Relaxed structures from a DFT study of SiHI2 adsorbed on Si-terminated CoSi2(111) precovered with 6.3 CH2CHCH2 per nm²

They can include metastable forms and reference structures, such as a clean host or a free molecule. Learned potentials proposed many of the starting structures, and made any amorphous part.

A slab (C21Co36H36I2Si73), relaxed in rev-vdW-DF2 with the first 54 atoms held:
168
Lattice="11.3475 0 0 -5.6737 9.8272 0 0 0 30" pbc="T T F"
Si 0 2.184 6
Si 3.783 2.184 6
Si 7.565 2.184 6
Si -1.891 5.46 6
Si 1.891 5.46 6
Si 5.674 5.46 6
Si -3.782 8.735 6
Si 0 8.735 6
Si 3.783 8.735 6
Co 1.891 1.092 6.772
Co 5.674 1.092 6.772
Co 9.456 1.092 6.772
Co 0 4.368 6.772
Co 3.783 4.368 6.772
Co 7.565 4.368 6.772
Co -1.891 7.643 6.772
Co 1.891 7.643 6.772
Co 5.674 7.643 6.772
Si 0 0 7.544
Si 3.783 0 7.544
Si 7.565 0 7.544
Si -1.891 3.276 7.544
Si 1.891 3.276 7.544
Si 5.674 3.276 7.544
Si -3.783 6.552 7.544
Si 0 6.552 7.544
Si 3.783 6.552 7.544
Si 1.891 1.092 9.088
Si 5.674 1.092 9.088
Si 9.456 1.092 9.088
Si 0 4.368 9.088
Si 3.783 4.368 9.088
Si 7.565 4.368 9.088
Si -1.891 7.643 9.088
Si 1.891 7.643 9.088
Si 5.674 7.643 9.088
Co 0 0 9.861
Co 3.783 0 9.861
Co 7.565 0 9.861
Co -1.891 3.276 9.861
Co 1.891 3.276 9.861
Co 5.674 3.276 9.861
Co -3.783 6.552 9.861
Co 0 6.552 9.861
Co 3.783 6.552 9.861
Si 0 2.184 10.633
Si 3.783 2.184 10.633
Si 7.565 2.184 10.633
Si -1.891 5.46 10.633
Si 1.891 5.46 10.633
Si 5.674 5.46 10.633
Si -3.782 8.735 10.633
Si 0 8.735 10.633
Si 3.783 8.735 10.633
Si 1.866 3.25 12.146
Si 5.66 3.256 12.133
Si 3.786 6.529 12.134
Si -5.657 9.81 12.15
Si -1.929 9.787 12.149
Si 1.897 9.814 12.119
Si -1.885 3.286 12.152
Si -3.754 6.533 12.159
Si -0.042 6.506 12.161
Co -0.033 8.703 12.897
Co 3.739 2.147 13.002
Co 7.533 2.154 12.995
Co 1.86 5.426 12.983
Co 5.657 5.425 13.019
Co 3.76 8.707 12.994
Co -0.021 2.186 13.059
Co -1.899 5.449 13.141
Co -3.781 8.689 13.087
Si 5.651 1.051 13.484
Si 9.441 1.069 13.504
Si 3.763 4.35 13.53
Si 1.86 7.627 13.471
Si 5.654 7.62 13.534
Si 1.869 1.064 13.58
Si 7.554 4.338 13.552
Si 0.014 4.381 13.666
Si -1.838 7.66 13.713
Si 4.503 2.564 15.217
Si 0.524 9.029 15.197
Si 8.233 2.494 15.263
Si 0.716 2.588 15.32
Si 2.561 5.835 15.261
Si 6.351 5.807 15.303
Si 4.453 9.109 15.299
Si -3.127 9.094 15.402
Si -1.244 5.831 15.451
Co 2.538 8.071 15.528
Co 6.366 1.404 15.565
Co 2.624 1.482 15.647
Co 10.188 1.471 15.552
Co 4.466 4.751 15.627
Co 6.329 8 15.616
Co 8.238 4.675 15.661
Co 0.7 4.781 15.941
Co -1.285 7.994 16.067
Si 0.684 0.408 16.649
Si 8.228 0.376 16.62
Si 4.509 0.471 16.623
Si -1.279 3.561 16.605
Si 2.675 3.624 16.614
Si 6.327 3.607 16.629
Si 4.419 6.934 16.616
Si 0.78 6.999 16.613
Si -3.229 6.845 16.706
C 0.67 4.377 18.067
C -0.916 8.255 18.151
C -0.49 3.441 18.33
H 9.746 0.204 18.446
H 9 1.785 18.446
H -0.143 2.407 18.42
C 2.055 3.849 18.393
H 6.645 6.087 18.397
H 2.887 6.55 18.406
C 0.474 7.688 18.353
C -1.062 9.737 18.434
C 8.766 0.708 18.471
C 6.336 3.262 18.513
H 0.471 5.344 18.526
C -3.716 6.57 18.536
C 3.866 7.063 18.469
H 1.209 8.493 18.47
H -3.799 9.374 18.539
C -4.831 9.755 18.536
H 4.274 2.444 18.619
H 6.983 2.371 18.561
H 3.631 8.121 18.639
H 5.871 8.857 18.568
H -1.661 7.646 18.665
H 2.67 4.579 18.936
H -2.509 4.784 18.913
H 3.684 0.156 18.966
H 5.454 0.339 18.998
H 2.033 2.919 18.979
H 6.87 4.05 19.062
H -3.926 7.514 19.052
C 5.053 2.938 19.208
H -1.041 3.693 19.247
H 0.559 7.036 19.24
C -2.853 5.706 19.382
H 4.832 5.438 19.598
C 4.611 6.508 19.628
C 8.098 0.4 19.771
C 0.619 0.709 19.789
H -0.399 1.057 19.992
H 2.152 9.186 19.982
C 4.821 3.169 20.504
H 2.575 0.558 20.635
H 8.179 2.352 20.619
C -2.508 5.974 20.647
C 1.545 0.911 20.735
C 7.906 1.3 20.744
C 4.94 7.204 20.726
H 4.729 8.273 20.821
H 3.875 2.896 20.976
H 5.568 3.652 21.141
H -2.836 6.889 21.147
H -1.873 5.301 21.226
H 5.453 6.729 21.564
H 7.458 1.014 21.697
H 1.296 1.429 21.662
Si 1.74 7.111 21.861
I 1.129 4.665 22.096
I -0.282 8.518 22.482
H 2.604 7.306 23.089

A slab (C21Co36H36I2Si73), relaxed in rev-vdW-DF2 with the first 54 atoms held:
168
Lattice="11.3475 0 0 -5.6737 9.8272 0 0 0 30" pbc="T T F"
Si 0 2.184 6
Si 3.783 2.184 6
Si 7.565 2.184 6
Si -1.891 5.46 6
Si 1.891 5.46 6
Si 5.674 5.46 6
Si -3.782 8.735 6
Si 0 8.735 6
Si 3.783 8.735 6
Co 1.891 1.092 6.772
Co 5.674 1.092 6.772
Co 9.456 1.092 6.772
Co 0 4.368 6.772
Co 3.783 4.368 6.772
Co 7.565 4.368 6.772
Co -1.891 7.643 6.772
Co 1.891 7.643 6.772
Co 5.674 7.643 6.772
Si 0 0 7.544
Si 3.783 0 7.544
Si 7.565 0 7.544
Si -1.891 3.276 7.544
Si 1.891 3.276 7.544
Si 5.674 3.276 7.544
Si -3.783 6.552 7.544
Si 0 6.552 7.544
Si 3.783 6.552 7.544
Si 1.891 1.092 9.088
Si 5.674 1.092 9.088
Si 9.456 1.092 9.088
Si 0 4.368 9.088
Si 3.783 4.368 9.088
Si 7.565 4.368 9.088
Si -1.891 7.643 9.088
Si 1.891 7.643 9.088
Si 5.674 7.643 9.088
Co 0 0 9.861
Co 3.783 0 9.861
Co 7.565 0 9.861
Co -1.891 3.276 9.861
Co 1.891 3.276 9.861
Co 5.674 3.276 9.861
Co -3.783 6.552 9.861
Co 0 6.552 9.861
Co 3.783 6.552 9.861
Si 0 2.184 10.633
Si 3.783 2.184 10.633
Si 7.565 2.184 10.633
Si -1.891 5.46 10.633
Si 1.891 5.46 10.633
Si 5.674 5.46 10.633
Si -3.782 8.735 10.633
Si 0 8.735 10.633
Si 3.783 8.735 10.633
Si -1.884 3.278 12.146
Si 1.867 3.257 12.141
Si 5.666 3.26 12.127
Si 3.783 6.533 12.139
Si -1.925 9.785 12.142
Si 1.903 9.808 12.122
Si 5.679 9.806 12.15
Si -3.76 6.532 12.155
Si -0.029 6.508 12.157
Co -0.033 8.699 12.913
Co 3.742 2.15 12.99
Co 7.543 2.156 12.993
Co 1.863 5.427 13.016
Co 5.661 5.43 13.023
Co 3.758 8.708 13.015
Co -0.021 2.181 13.053
Co -1.893 5.446 13.118
Co -3.793 8.688 13.07
Si 5.657 1.054 13.458
Si 9.446 1.069 13.529
Si 7.56 4.341 13.543
Si 3.771 4.353 13.527
Si 1.865 7.631 13.506
Si 1.871 1.063 13.551
Si 0.009 4.37 13.647
Si 5.651 7.624 13.556
Si -1.858 7.652 13.678
Si 4.533 2.576 15.183
Si 0.561 9.06 15.201
Si 8.265 2.525 15.265
Si 0.735 2.577 15.303
Si 6.372 5.822 15.3
Si 2.608 5.856 15.274
Si 4.443 9.12 15.338
Si -1.2 5.85 15.41
Si -3.142 9.095 15.373
Co 6.403 1.436 15.513
Co 2.653 1.474 15.6
Co 10.198 1.488 15.589
Co 8.279 4.704 15.633
Co 4.499 4.752 15.622
Co 6.325 8.01 15.647
Co 2.531 8.067 15.591
Co 0.757 4.78 15.873
Co -1.288 8.041 15.992
Si 0.718 0.42 16.644
Si 8.225 0.394 16.64
Si 4.526 0.505 16.566
Si -1.235 3.589 16.606
Si 2.71 3.605 16.567
Si 6.372 3.621 16.608
Si 0.746 7.005 16.619
Si -3.19 6.835 16.694
Si 4.44 6.934 16.666
C 0.836 4.382 18.015
C -1.01 8.38 18.068
C 4.914 0.017 18.337
C 2.066 3.571 18.333
H 6.692 6 18.319
C -0.542 3.848 18.359
H 0.989 5.373 18.436
C 0.091 7.392 18.372
H 9.585 0.032 18.542
H 5.966 0.241 18.543
C 8.646 0.604 18.539
H 6.974 2.314 18.504
C 6.447 3.281 18.496
H 3.149 6.093 18.518
C -3.793 6.664 18.519
C 3.847 6.953 18.526
H -1.947 8.065 18.53
C 0.585 0.313 18.567
H 8.941 1.663 18.634
H 1.874 2.54 18.647
H 3.226 7.856 18.585
H 5.689 9.2 18.697
H 4.369 2.587 18.755
H -0.37 6.497 18.812
H -4.234 7.627 18.802
H -0.062 1.123 18.93
H -1.123 4.622 18.876
H -0.523 2.963 19.01
H 7.114 3.998 18.993
H 4.309 0.449 19.14
H 2.694 4.059 19.092
H 0.839 7.761 19.087
H -3.127 9.317 19.106
C 5.176 3.124 19.259
C 1.8 0.218 19.419
H -2.716 5.058 19.588
C 7.871 0.18 19.741
C -3.013 6.108 19.66
C 4.728 6.844 19.722
H 5.253 5.896 19.841
H 2.019 8.934 19.852
C 2.01 0.901 20.549
C 4.984 3.531 20.518
C 7.472 0.973 20.741
H 7.626 2.053 20.724
C 4.864 7.768 20.68
H 4.337 8.726 20.662
C -2.709 6.759 20.79
H 1.285 1.626 20.929
H 4.038 3.362 21.038
H -3.003 7.799 20.953
H 2.914 0.751 21.144
H 5.766 4.051 21.08
H 5.508 7.585 21.543
H 6.966 0.563 21.617
H -2.157 6.262 21.589
I 1.476 5.961 21.664
I -1.231 2.961 22.26
Si 0.891 4.014 23.184
H 0.31 4.772 24.362

A slab (C21Co36H36I2Si73), relaxed in rev-vdW-DF2 with the first 54 atoms held:
168
Lattice="11.3475 0 0 -5.6737 9.8272 0 0 0 30" pbc="T T F"
Si 0 2.184 6
Si 3.783 2.184 6
Si 7.565 2.184 6
Si -1.891 5.46 6
Si 1.891 5.46 6
Si 5.674 5.46 6
Si -3.782 8.735 6
Si 0 8.735 6
Si 3.783 8.735 6
Co 1.891 1.092 6.772
Co 5.674 1.092 6.772
Co 9.456 1.092 6.772
Co 0 4.368 6.772
Co 3.783 4.368 6.772
Co 7.565 4.368 6.772
Co -1.891 7.643 6.772
Co 1.891 7.643 6.772
Co 5.674 7.643 6.772
Si 0 0 7.544
Si 3.783 0 7.544
Si 7.565 0 7.544
Si -1.891 3.276 7.544
Si 1.891 3.276 7.544
Si 5.674 3.276 7.544
Si -3.783 6.552 7.544
Si 0 6.552 7.544
Si 3.783 6.552 7.544
Si 1.891 1.092 9.088
Si 5.674 1.092 9.088
Si 9.456 1.092 9.088
Si 0 4.368 9.088
Si 3.783 4.368 9.088
Si 7.565 4.368 9.088
Si -1.891 7.643 9.088
Si 1.891 7.643 9.088
Si 5.674 7.643 9.088
Co 0 0 9.861
Co 3.783 0 9.861
Co 7.565 0 9.861
Co -1.891 3.276 9.861
Co 1.891 3.276 9.861
Co 5.674 3.276 9.861
Co -3.783 6.552 9.861
Co 0 6.552 9.861
Co 3.783 6.552 9.861
Si 0 2.184 10.633
Si 3.783 2.184 10.633
Si 7.565 2.184 10.633
Si -1.891 5.46 10.633
Si 1.891 5.46 10.633
Si 5.674 5.46 10.633
Si -3.782 8.735 10.633
Si 0 8.735 10.633
Si 3.783 8.735 10.633
Si -1.885 3.281 12.149
Si 1.867 3.251 12.145
Si 5.662 3.255 12.132
Si 3.786 6.529 12.133
Si -5.659 9.812 12.148
Si -1.926 9.79 12.147
Si 1.896 9.812 12.12
Si -3.756 6.532 12.157
Si -0.039 6.508 12.159
Co -0.035 8.701 12.913
Co 3.743 2.149 13.002
Co 7.536 2.153 12.997
Co 1.86 5.427 12.988
Co 5.658 5.426 13.019
Co 3.761 8.708 12.995
Co -0.02 2.186 13.058
Co -1.899 5.444 13.129
Co -3.784 8.693 13.077
Si 5.655 1.054 13.487
Si 9.444 1.069 13.511
Si 7.555 4.337 13.549
Si 3.764 4.352 13.528
Si 1.866 7.628 13.477
Si 5.656 7.622 13.532
Si 1.871 1.066 13.575
Si 0.014 4.38 13.659
Si -1.853 7.651 13.689
Si 4.513 2.573 15.215
Si 0.569 9.051 15.201
Si 8.244 2.5 15.267
Si 0.718 2.594 15.318
Si 2.572 5.838 15.263
Si 6.361 5.813 15.296
Si 4.471 9.114 15.301
Si -1.234 5.838 15.432
Si -3.115 9.107 15.386
Co 2.561 8.072 15.531
Co 6.377 1.418 15.567
Co 2.631 1.495 15.637
Co 10.194 1.475 15.561
Co 4.477 4.756 15.623
Co 6.35 8.007 15.609
Co 8.249 4.682 15.654
Co 0.702 4.787 15.928
Co -1.257 8.012 16.011
Si 0.699 0.418 16.647
Si 8.251 0.38 16.635
Si 4.514 0.48 16.603
Si -1.278 3.571 16.607
Si 2.679 3.632 16.611
Si 6.338 3.62 16.63
Si 4.446 6.935 16.61
Si 0.791 7.005 16.608
Si -3.205 6.847 16.685
C 0.656 4.396 18.057
C -0.896 8.28 18.097
C -0.5 3.457 18.331
C 0.479 7.693 18.344
H -0.154 2.423 18.427
C 2.048 3.889 18.382
H 6.71 6.086 18.41
H 2.929 6.64 18.431
C -1.047 9.755 18.409
H 9.77 0.315 18.476
C 8.735 0.691 18.517
C 6.335 3.287 18.52
H 0.447 5.364 18.509
C -3.67 6.606 18.528
C 3.934 7.103 18.465
H 1.22 8.488 18.483
H -3.771 9.406 18.526
C -4.802 9.79 18.536
H 8.832 1.788 18.561
H 6.973 2.391 18.568
H 4.278 2.46 18.612
H -1.66 7.67 18.575
H 3.762 8.176 18.603
H 5.897 8.898 18.594
H 3.701 0.16 18.949
H 2.659 4.643 18.897
H 5.474 0.353 18.965
H 2.04 2.977 18.996
H -3.915 7.57 18.987
H 6.871 4.075 19.069
H -2.55 4.814 19.126
C 5.043 2.974 19.203
H -1.055 3.713 19.244
H 0.516 7.043 19.235
C -2.792 5.832 19.439
H 4.875 5.471 19.6
C 4.682 6.545 19.623
C 8.092 0.193 19.771
C 0.677 0.771 19.776
H -0.34 1.101 20.012
H 2.448 8.942 19.952
H 2.667 0.712 20.546
C 4.786 3.236 20.488
C -2.309 6.287 20.602
C 1.631 1.036 20.677
C 7.574 0.959 20.739
H 7.533 2.047 20.667
C 5.055 7.244 20.702
H 4.861 8.316 20.802
H 3.831 2.975 20.949
H -2.531 7.3 20.954
H 5.516 3.741 21.128
H -1.682 5.667 21.241
H 5.567 6.762 21.536
H 1.395 1.582 21.591
H 7.176 0.513 21.652
I 1.632 5.651 21.885
I -1.314 2.888 22.627
Si 0.119 4.695 23.688
H -0.905 5.812 23.788

A slab (C21Co36H36I2Si73), relaxed in rev-vdW-DF2 with the first 54 atoms held:
168
Lattice="11.3475 0 0 -5.6737 9.8272 0 0 0 30" pbc="T T F"
Si 0 2.184 6
Si 3.783 2.184 6
Si 7.565 2.184 6
Si -1.891 5.46 6
Si 1.891 5.46 6
Si 5.674 5.46 6
Si -3.782 8.735 6
Si 0 8.735 6
Si 3.783 8.735 6
Co 1.891 1.092 6.772
Co 5.674 1.092 6.772
Co 9.456 1.092 6.772
Co 0 4.368 6.772
Co 3.783 4.368 6.772
Co 7.565 4.368 6.772
Co -1.891 7.643 6.772
Co 1.891 7.643 6.772
Co 5.674 7.643 6.772
Si 0 0 7.544
Si 3.783 0 7.544
Si 7.565 0 7.544
Si -1.891 3.276 7.544
Si 1.891 3.276 7.544
Si 5.674 3.276 7.544
Si -3.783 6.552 7.544
Si 0 6.552 7.544
Si 3.783 6.552 7.544
Si 1.891 1.092 9.088
Si 5.674 1.092 9.088
Si 9.456 1.092 9.088
Si 0 4.368 9.088
Si 3.783 4.368 9.088
Si 7.565 4.368 9.088
Si -1.891 7.643 9.088
Si 1.891 7.643 9.088
Si 5.674 7.643 9.088
Co 0 0 9.861
Co 3.783 0 9.861
Co 7.565 0 9.861
Co -1.891 3.276 9.861
Co 1.891 3.276 9.861
Co 5.674 3.276 9.861
Co -3.783 6.552 9.861
Co 0 6.552 9.861
Co 3.783 6.552 9.861
Si 0 2.184 10.633
Si 3.783 2.184 10.633
Si 7.565 2.184 10.633
Si -1.891 5.46 10.633
Si 1.891 5.46 10.633
Si 5.674 5.46 10.633
Si -3.782 8.735 10.633
Si 0 8.735 10.633
Si 3.783 8.735 10.633
Si 1.865 3.256 12.142
Si 5.67 3.256 12.128
Si 3.787 6.54 12.136
Si -1.926 9.784 12.141
Si 1.904 9.813 12.122
Si -1.888 3.272 12.15
Si -3.761 6.531 12.154
Si -0.033 6.509 12.153
Si 5.675 9.812 12.153
Co -0.034 8.699 12.913
Co 3.74 2.149 12.985
Co 7.543 2.149 13.007
Co 1.864 5.431 13.003
Co 5.661 5.429 13.019
Co 3.76 8.718 13.022
Co -0.024 2.186 13.066
Co -1.897 5.441 13.111
Co -3.793 8.689 13.067
Si 1.867 1.063 13.549
Si 5.653 1.051 13.466
Si 7.559 4.337 13.544
Si 3.769 4.351 13.51
Si 1.863 7.636 13.486
Si 9.452 1.074 13.565
Si 0.012 4.378 13.644
Si 5.651 7.625 13.553
Si -1.86 7.648 13.676
Si 4.516 2.571 15.18
Si 2.619 5.872 15.242
Si 0.555 9.054 15.206
Si 8.244 2.52 15.289
Si 0.721 2.594 15.312
Si 6.376 5.816 15.29
Si -1.199 5.83 15.397
Si -3.133 9.097 15.364
Si 4.463 9.13 15.354
Co 6.373 1.429 15.536
Co 2.636 1.478 15.591
Co 8.275 4.694 15.638
Co 4.495 4.756 15.6
Co 6.337 8.009 15.637
Co 2.549 8.077 15.553
Co 10.186 1.501 15.664
Co 0.783 4.81 15.867
Co -1.293 7.999 15.993
Si 2.719 3.613 16.543
Si 8.216 0.396 16.623
Si 4.515 0.477 16.573
Si 6.347 3.61 16.605
Si 4.453 6.923 16.633
Si 0.762 7.026 16.614
Si 0.724 0.441 16.669
Si -1.233 3.611 16.651
Si -3.2 6.818 16.695
C 0.954 4.489 17.993
C -1.064 8.221 18.076
C 2.123 3.589 18.316
C -0.461 4.094 18.338
H 6.625 6.083 18.331
H 1.205 5.465 18.412
C 0.259 7.543 18.379
C -1.177 9.699 18.369
C 8.087 0.422 18.539
C 6.363 3.409 18.498
C -3.755 6.578 18.526
H 2.901 6.702 18.457
C 3.955 7.04 18.5
H -3.988 9.158 18.548
C 0.837 0.026 18.559
H 4.424 2.31 18.588
H 1.86 2.569 18.616
H -1.863 7.667 18.563
H 7.266 2.807 18.692
H -1.006 4.992 18.662
H 3.921 8.118 18.713
H 5.612 9.22 18.688
H 3.533 0.145 18.819
H 7.054 0.681 18.81
H 10.028 1.404 18.825
H 0.992 8.22 18.834
H -4.035 7.55 18.945
H 2.548 9.209 18.873
H 5.285 0.255 19.028
H 6.58 4.376 18.963
H -0.537 3.356 19.147
H 2.783 4.025 19.08
H 0.104 6.723 19.095
C 5.177 2.816 19.197
C 9.047 1.284 19.287
H 8.537 4.763 19.372
H 4.686 5.253 19.57
C -2.993 5.823 19.559
C 4.63 6.343 19.628
C 0.99 0.894 19.769
H 0.312 1.739 19.905
C 8.786 1.876 20.457
C 4.977 2.885 20.518
C -2.572 6.345 20.718
C 5.142 6.967 20.702
H -3.123 9.629 20.729
C 1.854 0.643 20.76
H 5.098 8.054 20.815
H 7.81 1.775 20.941
H 4.097 2.435 20.983
H 9.537 2.473 20.98
H -2.747 7.395 20.972
H 5.684 3.397 21.18
H -2.026 5.747 21.449
Si 2.282 5.696 21.504
H 5.617 6.407 21.509
H 1.879 1.275 21.649
I 1.544 8.072 22.009
I 0.464 4.116 22.376
H 3.304 5.481 22.598

A slab (C21Co36H36I2Si73), relaxed in rev-vdW-DF2 with the first 54 atoms held:
168
Lattice="11.3475 0 0 -5.6737 9.8272 0 0 0 30" pbc="T T F"
Si 0 2.184 6
Si 3.783 2.184 6
Si 7.565 2.184 6
Si -1.891 5.46 6
Si 1.891 5.46 6
Si 5.674 5.46 6
Si -3.782 8.735 6
Si 0 8.735 6
Si 3.783 8.735 6
Co 1.891 1.092 6.772
Co 5.674 1.092 6.772
Co 9.456 1.092 6.772
Co 0 4.368 6.772
Co 3.783 4.368 6.772
Co 7.565 4.368 6.772
Co -1.891 7.643 6.772
Co 1.891 7.643 6.772
Co 5.674 7.643 6.772
Si 0 0 7.544
Si 3.783 0 7.544
Si 7.565 0 7.544
Si -1.891 3.276 7.544
Si 1.891 3.276 7.544
Si 5.674 3.276 7.544
Si -3.783 6.552 7.544
Si 0 6.552 7.544
Si 3.783 6.552 7.544
Si 1.891 1.092 9.088
Si 5.674 1.092 9.088
Si 9.456 1.092 9.088
Si 0 4.368 9.088
Si 3.783 4.368 9.088
Si 7.565 4.368 9.088
Si -1.891 7.643 9.088
Si 1.891 7.643 9.088
Si 5.674 7.643 9.088
Co 0 0 9.861
Co 3.783 0 9.861
Co 7.565 0 9.861
Co -1.891 3.276 9.861
Co 1.891 3.276 9.861
Co 5.674 3.276 9.861
Co -3.783 6.552 9.861
Co 0 6.552 9.861
Co 3.783 6.552 9.861
Si 0 2.184 10.633
Si 3.783 2.184 10.633
Si 7.565 2.184 10.633
Si -1.891 5.46 10.633
Si 1.891 5.46 10.633
Si 5.674 5.46 10.633
Si -3.782 8.735 10.633
Si 0 8.735 10.633
Si 3.783 8.735 10.633
Si 7.615 0.019 12.137
Si 1.884 3.227 12.143
Si 5.713 3.238 12.145
Si -0.056 6.517 12.143
Si 3.787 6.559 12.146
Si 9.451 3.239 12.178
Si -3.791 6.569 12.168
Si -5.653 9.804 12.197
Si -1.957 9.776 12.17
Co -0.016 8.714 12.842
Co 3.763 2.138 12.896
Co 0.018 2.146 12.994
Co 1.833 5.41 12.958
Co 5.633 5.42 13.006
Co 7.598 2.118 13.128
Co -1.946 5.48 13.053
Co 3.772 8.78 13.126
Co -3.795 8.709 13.159
Si 1.849 7.624 13.403
Si 5.638 1.053 13.483
Si -0.049 4.325 13.535
Si 3.751 4.304 13.479
Si 7.535 4.338 13.562
Si 5.642 7.606 13.596
Si -1.827 7.714 13.744
Si 1.931 1.111 13.76
Si 9.557 1.145 13.861
Si 0.429 8.922 15.109
Si 4.139 2.333 15.229
Si 2.51 5.731 15.171
Si -1.333 5.84 15.301
Si 0.349 2.35 15.386
Si 8.061 2.478 15.419
Si 6.199 5.725 15.352
Co 2.485 7.933 15.457
Si -3.249 8.983 15.501
Si 4.3 9.123 15.496
Co 6.179 1.33 15.618
Co 4.349 4.558 15.599
Co 0.591 4.672 15.626
Co 8.136 4.69 15.669
Co 6.171 7.907 15.73
Co 2.255 1.331 16.132
Co -1.332 7.938 16.121
Co 9.788 1.392 16.411
Si 0.743 6.847 16.516
Si 2.441 3.634 16.589
Si -1.307 3.766 16.564
Si 4.265 6.797 16.635
Si 4.382 0.334 16.701
Si 6.175 3.494 16.664
Si 7.774 0.028 16.762
Si -3.296 6.756 16.781
Si 0.476 0.129 16.933
C -0.833 7.641 18.104
C 2.609 1.616 18.181
C 8.901 1.432 18.339
C 0.676 7.599 18.268
C 3.973 1.004 18.433
H 7.938 1.942 18.393
C -1.296 2.263 18.38
C 2.4 3.102 18.412
C -1.349 3.747 18.429
H 2.676 6.302 18.354
H -1.209 6.656 18.405
C 1.431 8.94 18.378
H 4.071 5.265 18.511
C 3.774 6.316 18.465
C 5.998 3.765 18.592
H 6.223 4.843 18.639
H 1.879 1.039 18.747
H 4.745 1.731 18.695
H -0.368 1.835 18.744
H 4.913 3.685 18.737
H 6.622 6.754 18.729
C -3.63 6.892 18.702
H -1.329 8.389 18.733
H 4.671 9.477 18.744
H 1.389 3.31 18.8
H -2.278 4.159 18.827
H 5.957 8.336 18.762
C 5.765 9.408 18.772
H -0.488 4.21 18.934
H -3.44 7.967 18.851
H 8.935 0.563 18.996
H 2.345 8.732 18.953
H 0.854 9.663 18.987
H 3.102 3.564 19.123
H 0.956 6.941 19.113
H 3.932 0.263 19.248
C 6.667 3.086 19.744
C 4.124 6.953 19.769
H 7.747 3.206 19.853
C -3.088 6.141 19.871
H 3.818 7.988 19.939
C 0.596 0.156 20.061
H 7.823 5.158 20.057
H 0.417 1.219 20.26
C 6.047 2.426 20.731
H 5.029 5.269 20.72
H 4.964 2.287 20.762
C 4.717 6.313 20.785
C -2.256 6.612 20.809
H -1.805 7.606 20.755
H -4.325 8.213 20.991
C -4.503 9.286 21.05
H 6.619 2.026 21.57
Si 0.496 4.451 21.566
H -2.027 6.014 21.692
H 4.894 6.817 21.736
H -4.212 9.791 21.974
I -1.449 2.915 22.202
I 2.562 3.264 22.439
H 0.337 5.5 22.652
